Calculated properties

K2Pt2Ge (space group Immm) was studied in DFT-r2SCAN, where its formation energy per atom equals -0.4 eV per atom.